Computed values

Compound  Symmetry  Theory  Remark  Direct absorption onset at α = 1 μm⁻¹ [eV]  Calculated offset of the absorption onset above the band gap [eV]  Direct absorption onset at α = 10 μm⁻¹ [eV]  Absorption coefficient at 589 nm from direct transitions [per μm]  Ideal solar cell efficiency for a 0.5 μm thick absorber with direct absorption only [%]
C15H10ClFO3S  P-1  r2SCAN+rVV10 shifted to the HSE06 gap  -  4.32  0.11  4.42  0.00  0.0
orthorhombic CuGeO3  -  r2SCAN+rVV10 shifted to the HSE06 gap  -  3.91  0.03  3.94  0.00  0.1
KNO2  Cm  r2SCAN shifted to the HSE06 gap  -  4.70  0.16  6.72  0.00  0.0
MgTiF5  C2/c  r2SCAN+U shifted to the HSE06 gap  -  5.24  1.68  7.90  0.00  0.0
C10H10N2O3  P2_1  r2SCAN+rVV10 shifted to the HSE06 gap  -  4.66  0.02  4.68  0.00  0.0
RbCd2F5  Immm  r2SCAN shifted to the HSE06 gap  -  5.98  0.45  6.94  0.00  0.0
Sr2PdZrO6  P2_1/c  r2SCAN shifted to the HSE06 gap  -  3.11  0.16  3.67  0.00  3.4
BaCa2Ge3O9  P-1  r2SCAN shifted to the HSE06 gap  -  5.54  0.40  6.32  0.00  0.0
NdSmO2(O2)  Cm  r2SCAN shifted to the HSE06 gap  4f levels left out  5.60  0.28  5.81  0.00  0.0
C7H10O5  P1  r2SCAN+rVV10 shifted to the HSE06 gap  -  6.64  0.00  7.46  0.00  0.0
C14H19NO3S  P-1  r2SCAN+rVV10 shifted to the HSE06 gap  -  4.89  0.00  4.92  0.00  0.0
K2SrCl4  Pbam  r2SCAN+rVV10 shifted to the HSE06 gap  -  6.60  0.07  7.56  0.00  0.0
CuZn(SO4)2  C2/m  r2SCAN shifted to the HSE06 gap  -  3.57  0.16  4.39  0.00  0.7
C16H14CdN2O6  C2/c  r2SCAN+rVV10 shifted to the HSE06 gap  -  3.74  0.05  3.81  0.00  0.4
Yb(HF)(BF4)2F  P2_1/m  r2SCAN shifted to the HSE06 gap  -  5.85  0.01  14.05  0.00  0.0
Rb2Pt(IO3)6  R-3  r2SCAN shifted to the HSE06 gap  -  4.13  0.07  4.57  0.00  0.0